With DFT (r2SCAN), we obtain for MgPd₆Bi (P4/mmm, no. 123) a plasma energy ħω_p of 4.1 eV, a root mean square electron velocity on the Fermi surface of 0.41 ×10⁶ m/s, an electronic density of states N(EF) for both spin directions of 0.60 per eV per atom, a λ of 0.29, an electron-phonon coupling parameter for transport of 0.30 and a phonon energy at which the cumulative transport electron-phonon coupling reaches half its total of 10 meV.